Calculated properties

formula & case & theory & remark & result \\
\hline
germanium (space group Fd-3m) with a substitutional boron concentration of 1.4×10²¹ atoms/cm³ (3.12 at.%) & periodically doped with neutral impurities, r2SCAN cell parameters from before doping, excluding SOC, CB edge read at the L point & HSE06 on r2SCAN geometries & not checked against measurements & band velocity renormalization v/v_undoped at the Fermi surface (corrected for Brillouin-zone folding) 0.99; spectral weight retained by the unfolded band at EF 98 %; relative B weight in the band's Fermi-surface states 2.3 %; projection of the pristine host band onto the atom the dopant replaces, at the Fermi surface 3.1 % \\
InGaZnO4 (R3m) with W on 11.1% of the In sites (1.4×10²¹ cm⁻³) & crystal with Ga and Zn in separate layers, periodic array of neutral dopants, at the undoped r2SCAN lattice, site symmetry m, no spin-orbit coupling & TASK on r2SCAN geometries & not checked against measurements; dopant states pin the Fermi level, so the carrier count is an estimate & v_doped/v_undoped (conduction band velocity, supercell folding corrected, at the filling level for one electron per dopant) 0.98; Bloch character of the unfolded conduction band at the filling level for one electron per dopant atom 95 %; W-projected weight of the conduction band at the EF expected for one electron per dopant 2.6 %; conduction-band character from the original atom on the dopant site before substitution, at the one-electron-per-dopant Fermi level 2.8 % \\
InGaZnO4 (R3m) with Al on 25% of the Ga sites (3.1×10²¹ cm⁻³) & crystal with Ga and Zn in separate layers, periodic array of neutral dopants, at the undoped r2SCAN lattice, no spin-orbit coupling & LAK on r2SCAN geometries & not checked against measurements & v_doped/v_undoped (conduction band velocity, supercell folding corrected, at the filling level for one electron per dopant) 0.98; Bloch character of the unfolded conduction band at the filling level for one electron per dopant atom 98 %; Al-projected weight of the conduction band at the EF expected for one electron per dopant 1.4 %; conduction-band character from the original atom on the dopant site before substitution, at the one-electron-per-dopant Fermi level 4.5 % \\
silicon (space group Fd-3m) with a substitutional gallium concentration of 1.5×10²¹ atoms/cm³ (3.12 at.%) & periodic charge-neutral doping, pristine r2SCAN lattice constants, SOC not included & TASK on r2SCAN geometries & not checked against measurements & band velocity renormalization v/v_undoped at the Fermi surface (corrected for Brillouin-zone folding) 1.01; spectral weight retained by the unfolded band at EF 81 %; relative Ga weight in the band's Fermi-surface states 10 %; projection of the pristine host band onto the atom the dopant replaces, at the Fermi surface 3.1 % \\
3C-SiC:Sb (F-43m, [Sb] = 1.8×10²¹ cm⁻³, 3.7% of C sites) & periodic charge-neutral doping, pristine r2SCAN lattice constants, SOC not included & HSE06 on r2SCAN geometries & not checked against measurements & band velocity renormalization v/v_undoped at the Fermi surface (corrected for Brillouin-zone folding) 1.02; spectral weight retained by the unfolded band at EF 82 %; relative Sb weight in the band's Fermi-surface states 5.8 %; projection of the pristine host band onto the atom the dopant replaces, at the Fermi surface 1.2 % \\
Si₃Ge:P (host space group P-4m2, [P] = 7.5×10²⁰ cm⁻³, 6.25% of Ge sites) & ordered alloy, periodically repeated neutral dopants, lattice constants fixed at the undoped r2SCAN values, no SOC & r²SCAN & not checked against measurements & band velocity renormalization v/v_undoped at the Fermi surface (corrected for Brillouin-zone folding) 0.98; spectral weight retained by the unfolded band at EF 96 %; relative P weight in the band's Fermi-surface states 3.8 %; projection of the pristine host band onto the atom the dopant replaces, at the Fermi surface 1.7 % \\
Si (Fd-3m) with Ga on 1.56% of the Si sites (7.7×10²⁰ cm⁻³) & periodic array of neutral dopants, at the undoped r2SCAN lattice, no spin-orbit coupling & r²SCAN & not checked against measurements & band velocity renormalization v/v_undoped at the Fermi surface (corrected for Brillouin-zone folding) 1; spectral weight retained by the unfolded band at EF 89 %; relative Ga weight in the band's Fermi-surface states 6.6 %; projection of the pristine host band onto the atom the dopant replaces, at the Fermi surface 1.6 % \\
4H-SiC (P63mc) with P on 2.78% of the C sites (1.3×10²¹ cm⁻³) & periodic array of neutral dopants, site beside 4 Si (hexagonal), at the undoped r2SCAN lattice, site symmetry 3m, no spin-orbit coupling & r²SCAN & not checked against measurements; another form is close in energy, and other methods may prefer it & band velocity renormalization v/v_undoped at the Fermi surface (corrected for Brillouin-zone folding) 0.99; spectral weight retained by the unfolded band at EF 92 %; relative P weight in the band's Fermi-surface states 3.4 %; projection of the pristine host band onto the atom the dopant replaces, at the Fermi surface 0.7 % \\
crystalline GaAs (F-43m) containing 6.25 Sn_Ga impurities per hundred Ga sites (1.4×10²¹ cm⁻³) & periodic charge-neutral doping, pristine r2SCAN lattice constants, SOC not included & HSE06 on r2SCAN geometries & not checked against measurements & band velocity renormalization v/v_undoped at the Fermi surface (corrected for Brillouin-zone folding) 1; spectral weight retained by the unfolded band at EF 83 %; relative Sn weight in the band's Fermi-surface states 14 %; projection of the pristine host band onto the atom the dopant replaces, at the Fermi surface 3.9 % \\
3C-SiC:Al (F-43m, [Al] = 1.8×10²¹ cm⁻³, 3.7% of C sites) & periodic charge-neutral doping, pristine r2SCAN lattice constants, SOC not included & LAK on r2SCAN geometries & not checked against measurements & band velocity relative to the undoped band's (corrected for the array's band folding, valence band, at the level that one hole per dopant would reach) 0.70; spectral weight retained by the unfolded valence band at the level one hole per dopant would reach 65 %; share of the band on Al (valence band, at the level that one hole per dopant would reach) 1.3 %; share of the band on the replaced atom before doping (valence band, at the level that one hole per dopant would reach) 2.7 % \\
GaAs (F-43m) with Be on 6.25% of the Ga sites (1.4×10²¹ cm⁻³) & periodic array of neutral dopants, at the undoped r2SCAN lattice, no spin-orbit coupling & HSE06 on r2SCAN geometries & not checked against measurements & band velocity renormalization v/v_undoped at the Fermi surface (corrected for Brillouin-zone folding) 0.99; spectral weight retained by the unfolded band at EF 98 %; relative Be weight in the band's Fermi-surface states 1.5 %; projection of the pristine host band onto the atom the dopant replaces, at the Fermi surface 1.8 % \\
phosphorus-doped Si₃Ge (space group P-4m2) at a dopant concentration of 1.5×10²¹ cm⁻³ (4.17% of the silicon sites) & ordered alloy, periodic array of neutral dopants, site beside 4 Si, at the undoped r2SCAN lattice, site symmetry -42m, no spin-orbit coupling & TASK on r2SCAN geometries & not checked against measurements; another form is close in energy, and other methods may prefer it & band velocity renormalization v/v_undoped at the Fermi surface (corrected for Brillouin-zone folding) 0.98; spectral weight retained by the unfolded band at EF 97 %; relative P weight in the band's Fermi-surface states 4.8 %; projection of the pristine host band onto the atom the dopant replaces, at the Fermi surface 2.0 % \\
SiGe (F-43m) with B on 6.25% of the Ge sites (1.5×10²¹ cm⁻³) & ordered alloy, periodic array of neutral dopants, at the undoped r2SCAN lattice, no spin-orbit coupling & r²SCAN & not checked against measurements & band velocity renormalization v/v_undoped at the Fermi surface (corrected for Brillouin-zone folding) 0.98; spectral weight retained by the unfolded band at EF 97 %; relative B weight in the band's Fermi-surface states 2.6 %; projection of the pristine host band onto the atom the dopant replaces, at the Fermi surface 3.7 % \\
3C-SiC (F-43m) with As on 1.56% of the C sites (7.6×10²⁰ cm⁻³) & periodic array of neutral dopants, at the undoped r2SCAN lattice, no spin-orbit coupling & LAK on r2SCAN geometries & not checked against measurements & band velocity renormalization v/v_undoped at the Fermi surface (corrected for Brillouin-zone folding) 1.01; spectral weight retained by the unfolded band at EF 88 %; relative As weight in the band's Fermi-surface states 2.0 %; projection of the pristine host band onto the atom the dopant replaces, at the Fermi surface 0.4 % \\
GaAs (F-43m) with Sn on 3.7% of the Ga sites (8.1×10²⁰ cm⁻³) & periodic array of neutral dopants, at the undoped r2SCAN lattice, no spin-orbit coupling & HSE06 on r2SCAN geometries & not checked against measurements & band velocity renormalization v/v_undoped at the Fermi surface (corrected for Brillouin-zone folding) 0.99; spectral weight retained by the unfolded band at EF 89 %; relative Sn weight in the band's Fermi-surface states 9.4 %; projection of the pristine host band onto the atom the dopant replaces, at the Fermi surface 2.3 % \\
2H-MoSe2 (P63/mmc) with As on 1.56% of the Se sites (5.0×10²⁰ cm⁻³) & bulk layered crystal, periodic array of neutral dopants, at the undoped r2SCAN+rVV10 lattice, no spin-orbit coupling & LAK on r2SCAN+rVV10 geometries & not checked against measurements & band velocity renormalization v/v_undoped at the Fermi surface (corrected for Brillouin-zone folding) 0.93; spectral weight retained by the unfolded band at EF 77 %; relative As weight in the band's Fermi-surface states 4.5 %; projection of the pristine host band onto the atom the dopant replaces, at the Fermi surface 0.5 % \\